DFT results

compound  case  method  remark  result
bare Mo(110) slab  reaction Hf(NMe2)4 → Hf(NMe2)3* + NMe2* (Hf(NMe2)4 = tetrakis(dimethylamido)hafnium) at a full inhibitor layer of pyridine (bound by pyridine → C5H4N* + ½ H2; 4.6 per nm²), less one molecule per cell,, 1.54 nm² supercell  r2SCAN+rVV10  not checked against measurements  transition-state energy relative to the separated reactants 1.23 eV; activation barrier from the adsorbed state 1.95 eV; transition-state energy difference between the inhibited and uninhibited surfaces (inhibited − uninhibited, each at its best site) 4.43 eV; ΔE_rxn (separated reactants → adsorbed products) -0.32 eV
amorphous SiO2 with 4.1 OH per nm²  reaction O-H* + Ru(dmbd)(CO)3 → O-Ru(CO)3(dmbd·H)* (Ru(dmbd)(CO)3 = tricarbonyl(2,3-dimethylbutadiene)ruthenium) at a full inhibitor layer of trimethoxy(propyl)silane (bound by Si(nPr)(OMe)3 + H* → SiC5H13O2* + CH4O; 2.8 per nm²), less one molecule per cell,, 1.45 nm² cell  optB88-vdW//r2SCAN+rVV10  not checked against measurements; an unconfirmed saddle; one patch of a glass that a learned potential made; the slab has a lower form  transition-state energy relative to the separated reactants 0.85 eV; activation barrier from the adsorbed state 2.04 eV
bare Ru(0001) slab  reaction Hf(OtBu)4 → C16H35HfO4* + H* (by C-H scission; Hf(OtBu)4 = tetrakis(tert-butoxo)hafnium) at a full inhibitor layer of acetylacetone (enol) (bound by Hacac → C5H7O2* + ½ H2; 2.5 per nm²), 1.57 nm² supercell  rev-vdW-DF2//r2SCAN+rVV10  not checked against measurements; the inhibitors move aside, over an unknown barrier  transition-state energy relative to the separated reactants 1.15 eV; activation barrier from the adsorbed state 2.14 eV; transition-state energy difference between the inhibited and uninhibited surfaces (inhibited − uninhibited, each at its best site) 2.69 eV; ΔE_rxn (separated reactants → adsorbed products) 0.93 eV
hydroxylated m-ZrO₂(1̄11) with 4.5 bridging OH/nm²  reaction [C6H6N]* + MoCl5 → Cl* + [C6H6N]MoCl4* at a full inhibitor layer of aniline (bound by aniline + OH* → C6H6N* + H2O; 2.3 per nm²), 1.33 nm² supercell  r2SCAN+rVV10  not checked against measurements; from a constrained structure, not a true saddle  transition-state energy relative to the separated reactants -1.53 eV; activation barrier from the adsorbed state 0.61 eV
amorphous Si₃N₄ with 4.3×10¹⁴ cm⁻² NH₂ and 4.3×10¹⁴ cm⁻² NH  reaction N-H* + MoO2Br2 → N-MoO2Br* + HBr at a full inhibitor layer of acetylacetone (enol) (bound by Hacac + NH2* → C5H7O2* + NH3; 3.4 per nm²), 1.16 nm² supercell  rev-vdW-DF2//r2SCAN+rVV10  not checked against measurements; a higher saddle may lie on the way; an unconfirmed saddle; its edge-sharing tetrahedra may be unusually reactive; one patch of a glass that a learned potential made; the slab has a lower form  transition-state energy relative to the separated reactants 1.63 eV; activation barrier from the adsorbed state 2.45 eV; transition-state energy difference between the inhibited and uninhibited surfaces (inhibited − uninhibited, each at its best site) 2.37 eV
bare W(110)  reaction Mo(PhEt)2 → C16H19Mo* + H* (by C-H scission; Mo(PhEt)2 = bis(ethylbenzene)molybdenum) at a full inhibitor layer of 3-hexyne (bound by hexyne → C6H9* + ½ H2; 3.4 per nm²), less one molecule per cell,, 1.48 nm² cell  rev-vdW-DF2//r2SCAN+rVV10  not checked against measurements; a structure isn't fully relaxed  transition-state energy relative to the separated reactants -0.01 eV; transition-state energy difference between the inhibited and uninhibited surfaces (inhibited − uninhibited, each at its best site) 3.23 eV; ΔE_rxn (separated reactants → adsorbed products) -1.00 eV
amorphous Al₂O₃ with 7.2 OH/nm²  reaction O-H* + MoCl5 → O-MoCl4* + HCl at a full inhibitor layer of benzotriazole (bound by benzotriazole + OH* → C6H4N3* + H2O; 3.6 per nm²), less one molecule per cell,, 1.11 nm² supercell  HSE06-D3(BJ)//r2SCAN+rVV10  not checked against measurements; from a constrained structure, not a true saddle; one patch of a glass that a learned potential made; the slab has a lower form; the true top may be higher  transition-state energy relative to the separated reactants -0.52 eV; activation barrier from the adsorbed state 1.02 eV; transition-state energy difference between the inhibited and uninhibited surfaces (inhibited − uninhibited, each at its best site) 0.93 eV
amorphous TiO₂ (4.1 OH per nm²) that has undergone O-H* + MoOF₄ → O-MoOF₃* + HF  reaction MoOF3* + H2 → MoHOF2* + HF, 1.46 nm² supercell  rev-vdW-DF2//r2SCAN+rVV10  not checked against measurements; one patch of a glass that a learned potential made  transition-state energy relative to the separated reactants 1.11 eV; ΔE_rxn (separated reactants → adsorbed products) 0.72 eV; overall energy change of reaction from isolated reactants to isolated products 1.28 eV; reaction energy for desorption of the gaseous product 0.56 eV
bare TiN(100)  reaction [C4H10N]* + MoO2Cl2 → Cl* + [C4H10N]MoO2Cl* at a full inhibitor layer of butylamine (bound by BuNH2 → C4H10N* + ½ H2; 5.6 per nm²), 1.78 nm² cell  r2SCAN+rVV10  not checked against measurements; from a constrained structure, not a true saddle; the top may be a constrained point on the way into the layer  transition-state energy relative to the separated reactants -0.50 eV
amorphous HfO2 with 6.7 OH per nm²  reaction O-H* + HfI4 → O-HfI3* + HI at a full inhibitor layer of acetylacetone (enol) (bound by Hacac + OH* → C5H7O2* + H2O; 3.3 per nm²), less one molecule per cell,, 1.19 nm² cell  ωB97M-V//r2SCAN+rVV10  not checked against measurements; an unconfirmed saddle; one patch of a glass that a learned potential made  transition-state energy relative to the separated reactants -0.52 eV; activation barrier from the adsorbed state 1.36 eV; transition-state energy difference between the inhibited and uninhibited surfaces (inhibited − uninhibited, each at its best site) 1.73 eV
model Ru native oxide: disordered RuO₂ overlayer on Ru(0001), 3.8 OH per nm²  reaction SiMe2(NMe2)2 → SiMe2(NMe2)* + NMe2* (SiMe2(NMe2)2 = bis(dimethylamino)dimethylsilane), 1.57 nm² supercell  RPBE//r2SCAN+rVV10  r2SCAN+rVV10 missed its lab check on barriers; its electronic state is in doubt; one patch of a glass that a learned potential made  transition-state energy relative to the separated reactants 2.23 eV
bare Cu(100) slab  reaction HfCl4 → HfCl3* + Cl* at a full inhibitor layer of (dimethylamino)trimethylsilane (bound by SiMe3(NMe2) → SiC5H14N* + ½ H2; 2.0 per nm²), 1.01 nm² supercell  optB88-vdW//r2SCAN+rVV10  not checked against measurements; the inhibitors move aside, over an unknown barrier; the top may be a constrained point on the way into the layer  transition-state energy relative to the separated reactants 0.16 eV; transition-state energy difference between the inhibited and uninhibited surfaces (inhibited − uninhibited, each at its best site) 1.01 eV